DFT results

compound & symmetry & theory & shear modulus [GPa] & Young's modulus [GPa] \\
\hline
LiSb(PO$_4$)$_2$ & C2/m & r²SCAN & 29 & 69 \\